Computed values

cation-ordered wurtzite Zn$_3$WN$_4$, $\mathrm{W_{i}}$, in equilibrium with the phases into which the crystal would decompose by r2SCAN with HSE06 band edges => defect formation energy at the valence band maximum (q = 0) 7.58 eV, defect formation energy at the valence band maximum (q = -1) 10.37 eV, defect formation energy at the valence band maximum (q = -2) 13.97 eV
AgInS2 (R-3m), Er on Ag's site, in the growth that favours it most by r2SCAN with HSE06 band edges (remark: further charges may be stable) => defect formation energy at the valence band maximum (q = +2) -1.04 eV, defect formation energy at the valence band maximum (q = +1) -0.17 eV, defect formation energy at the valence band maximum (q = 0) 0.73 eV
monoclinic Cu$_3$POSe$_3$ (Cm), $\mathrm{O_{i}}$, in the growth that favours it most by r2SCAN with HSE06 band edges (remark: further charges may be stable) => defect formation energy at the valence band maximum (q = 0) 1.60 eV, defect formation energy at the valence band maximum (q = -1) 3.21 eV, defect formation energy at the valence band maximum (q = -2) 4.45 eV
rhombohedral ZnInAsTe (R3m), $\mathrm{V_{In}}$, in the growth that favours it most by r2SCAN+rVV10 with HSE06 band edges (remark: further charges may be stable) => defect formation energy at the valence band maximum (q = 0) 3.21 eV, defect formation energy at the valence band maximum (q = -1) 3.98 eV, defect formation energy at the valence band maximum (q = -3) 4.76 eV
orthorhombic calcium scandium oxide (CaSc$_2$O$_4$) (Cmcm), $\mathrm{Zr_{Sc}}$, in the growth that favours it most by r2SCAN with HSE06 band edges (remark: further charges may be stable) => defect formation energy at the valence band maximum (q = +1) -3.84 eV
monoclinic IrSbAs (P2$_1$/c), $\mathrm{C_{As}}$, in the growth that favours it most by r2SCAN with HSE06 band edges (remark: further charges may be stable) => defect formation energy at the valence band maximum (q = +1) 2.99 eV, defect formation energy at the valence band maximum (q = 0) 3.48 eV, defect formation energy at the valence band maximum (q = -1) 3.88 eV
brownmillerite Sr$_2$In$_2$O$_5$, $\mathrm{Sr_{In}}$, site 4b at 0.25 0.56 0.03, in the growth that favours it most by r2SCAN with HSE06 band edges (remark: further charges may be stable) => defect formation energy at the valence band maximum (q = +1) 2.04 eV, defect formation energy at the valence band maximum (q = 0) 1.26 eV, defect formation energy at the valence band maximum (q = -1) 1.90 eV
Ba2GeAs2 (P21/c), As vacancy, site 4e at 0.24 0.1 0.67, in the growth that favours it most by r2SCAN+rVV10 with HSE06 band edges => defect formation energy at the valence band maximum (q = +1) 0.33 eV, defect formation energy at the valence band maximum (q = -1) 1.44 eV
Bi6HfO8(PO4)2 (C2), Bi vacancy, site 4c at 0.18 0.56 0.02, in the growth that favours it most by r2SCAN with HSE06 band edges => defect formation energy at the valence band maximum (q = +3) 0.92 eV, defect formation energy at the valence band maximum (q = +2) 1.60 eV, defect formation energy at the valence band maximum (q = -3) 7.81 eV
orthorhombic Ba$_4$B$_2$ON$_4$ (Cmce), $\mathrm{V_{N}}$, in the growth that favours it most by r2SCAN with HSE06 band edges (remark: further charges may be stable) => defect formation energy at the valence band maximum (q = +1) -1.68 eV, defect formation energy at the valence band maximum (q = 0) 1.48 eV, defect formation energy at the valence band maximum (q = -1) 4.92 eV, defect formation energy at the valence band maximum (q = -2) 8.63 eV, defect formation energy at the valence band maximum (q = -3) 12.79 eV
Ca2GeSiN4 (I-4), Ca vacancy, site 2c at 0 0.5 0.25, in equilibrium with the phases into which the crystal would decompose by r2SCAN with HSE06 band edges => defect formation energy at the valence band maximum (q = -1) 4.62 eV, defect formation energy at the valence band maximum (q = -2) 5.67 eV
cubic aluminium antimonide (AlSb) (F$\bar{4}$3m), $\mathrm{Sb_{i}}$, in the growth that favours it most by r2SCAN+rVV10 with HSE06 band edges (remark: further charges may be stable) => defect formation energy at the valence band maximum (q = +3) 2.28 eV, defect formation energy at the valence band maximum (q = +2) 2.56 eV, defect formation energy at the valence band maximum (q = +1) 2.72 eV, defect formation energy at the valence band maximum (q = 0) 3.34 eV, defect formation energy at the valence band maximum (q = -1) 4.20 eV
orthorhombic bismuth metasilicate (Cmc2$_1$), $\mathrm{V_{Bi}}$, in the growth that favours it most by r2SCAN with HSE06 band edges (remark: further charges may be stable) => defect formation energy at the valence band maximum (q = -3) 8.32 eV
stibnite-type BiSbSe$_3$, $\mathrm{Se_{i}}$, in the growth that favours it most by r2SCAN+rVV10 with HSE06 band edges (remark: further charges may be stable) => defect formation energy at the valence band maximum (q = +4) -0.41 eV, defect formation energy at the valence band maximum (q = +3) -0.23 eV, defect formation energy at the valence band maximum (q = +2) -0.01 eV, defect formation energy at the valence band maximum (q = +1) 0.82 eV, defect formation energy at the valence band maximum (q = 0) 1.01 eV, defect formation energy at the valence band maximum (q = -1) 2.76 eV
orthorhombic Sr$_3$TeS$_2$ (Immm), $\mathrm{V_{Sr}}$, site 4i at 0 0 0.32, in the growth that favours it most by r2SCAN+rVV10 with HSE06 band edges (remark: further charges may be stable) => defect formation energy at the valence band maximum (q = -2) 3.69 eV
tetragonal magnesium zinc selenide MgZnSe$_2$ (I$\bar{4}$2d), $\mathrm{Mg_{Zn}}$, in the growth that favours it most by r2SCAN+rVV10 with HSE06 band edges => defect formation energy at the valence band maximum (q = 0) 0.02 eV
tetragonal In$_2$TeSe$_4$ (I4/m), $\mathrm{Se_{i}}$, in the growth that favours it most by r2SCAN+rVV10 with HSE06 band edges => defect formation energy at the valence band maximum (q = +2) 0.02 eV, defect formation energy at the valence band maximum (q = +1) 0.60 eV, defect formation energy at the valence band maximum (q = 0) 1.18 eV, defect formation energy at the valence band maximum (q = -2) 4.63 eV
Ge4Se9 (Pca21), Ge vacancy, site 4a at 0.17 0.81 0.92, in the growth that favours it most by r2SCAN+rVV10 with HSE06 band edges (remark: further charges may be stable) => defect formation energy at the valence band maximum (q = 0) 1.25 eV, defect formation energy at the valence band maximum (q = -1) 2.77 eV, defect formation energy at the valence band maximum (q = -2) 4.32 eV
monoclinic barium pentatitanate (BaTi$_5$O$_{11}$) (P2$_1$/c), $\mathrm{V_{Ba}}$, in the growth that favours it most by r2SCAN with HSE06 band edges (remark: further charges may be stable) => defect formation energy at the valence band maximum (q = +3) 0.46 eV, defect formation energy at the valence band maximum (q = +2) 1.46 eV, defect formation energy at the valence band maximum (q = +1) 2.87 eV, defect formation energy at the valence band maximum (q = 0) 4.39 eV, defect formation energy at the valence band maximum (q = -2) 6.63 eV
AgCuIn2S4 (I-42m), Sn on In's site, in the growth that favours it most by r2SCAN with HSE06 band edges (remark: further charges may be stable) => defect formation energy at the valence band maximum (q = +1) -0.30 eV
tetragonal mercury cadmium zinc sulfide Hg$_2$CdZnS$_4$ (I$\bar{4}$2m), $\mathrm{Cd_{Hg}}$, in the growth that favours it most by r2SCAN with HSE06 band edges => defect formation energy at the valence band maximum (q = +2) 0.40 eV, defect formation energy at the valence band maximum (q = 0) -0.06 eV
monoclinic Cu$_2$CdGeSe$_3$S (Cm), $\mathrm{V_{Se}}$, site 2a at 0.63 0 0.21, in the growth that favours it most by r2SCAN with HSE06 band edges (remark: further charges may be stable) => defect formation energy at the valence band maximum (q = 0) 1.62 eV
monoclinic aluminum telluride Al$_2$Te$_5$ (C2/m), $\mathrm{Sb_{Te}}$, site 2a at 0 0 0, in the growth that favours it most by r2SCAN+rVV10 with HSE06 band edges => defect formation energy at the valence band maximum (q = +1) 0.23 eV, defect formation energy at the valence band maximum (q = 0) 0.75 eV, defect formation energy at the valence band maximum (q = -1) 1.58 eV
tetragonal Hf$_3$SiO$_8$ (I$\bar{4}$2m), $\mathrm{F_{O}}$, site 8i at 0.19 0.19 0.16, in the growth that favours it most by r2SCAN with HSE06 band edges (remark: further charges may be stable) => defect formation energy at the valence band maximum (q = +1) -3.68 eV, defect formation energy at the valence band maximum (q = 0) 1.75 eV
hexagonal lithium barium arsenide LiBaAs (P$\bar{6}$m2), $\mathrm{H_{i}}$, in the growth that favours it most by r2SCAN+rVV10 with HSE06 band edges => defect formation energy at the valence band maximum (q = +1) 0.45 eV, defect formation energy at the valence band maximum (q = -1) 0.88 eV
tetragonal La$_4$Si$_2$O$_7$Se$_3$ (I4$_1$/amd), $\mathrm{F_{Se}}$, site 4a at 0 0.75 0.12, in the growth that favours it most by r2SCAN with HSE06 band edges => defect formation energy at the valence band maximum (q = +1) -1.29 eV, defect formation energy at the valence band maximum (q = 0) 1.94 eV
Ca4AsPO (I4mm), C on P's site, in the growth that favours it most by r2SCAN with HSE06 band edges => defect formation energy at the valence band maximum (q = +2) 2.87 eV, defect formation energy at the valence band maximum (q = +1) 2.01 eV, defect formation energy at the valence band maximum (q = 0) 2.37 eV, defect formation energy at the valence band maximum (q = -1) 3.35 eV
trigonal AgAsTeO$_6$ (P$\bar{3}$1c), $\mathrm{N_{O}}$, in equilibrium with the phases into which the crystal would decompose by r2SCAN with HSE06 band edges => defect formation energy at the valence band maximum (q = 0) 4.23 eV, defect formation energy at the valence band maximum (q = -1) 5.54 eV
monoclinic Ga$_7$BN$_8$ (Cm), $\mathrm{Cr_{Ga}}$, site 4b at 0.34 0.24 0.17, in the growth that favours it most by r2SCAN with HSE06 band edges => defect formation energy at the valence band maximum (q = -3) 12.01 eV
rhombohedral magnesium carbodiimide (MgCN$_2$) (R$\bar{3}$m), $\mathrm{N_{i}}$, in the growth that favours it most by r2SCAN with HSE06 band edges => defect formation energy at the valence band maximum (q = +1) 5.05 eV, defect formation energy at the valence band maximum (q = 0) 5.37 eV, defect formation energy at the valence band maximum (q = -1) 7.82 eV, defect formation energy at the valence band maximum (q = -2) 12.05 eV, defect formation energy at the valence band maximum (q = -3) 15.80 eV
tetragonal magnesium cadmium telluride MgCd$_4$Te$_5$ (I$\bar{4}$m2), $\mathrm{Al_{Mg}}$, in the growth that favours it most by r2SCAN+rVV10 with HSE06 band edges => defect formation energy at the valence band maximum (q = +1) -1.01 eV, defect formation energy at the valence band maximum (q = 0) 0.83 eV, defect formation energy at the valence band maximum (q = -1) 3.44 eV
laurite (ruthenium disulphide), $\mathrm{N_{S}}$, in the growth that favours it most by r2SCAN with HSE06 band edges => defect formation energy at the valence band maximum (q = +1) 2.43 eV, defect formation energy at the valence band maximum (q = 0) 3.17 eV, defect formation energy at the valence band maximum (q = -1) 4.13 eV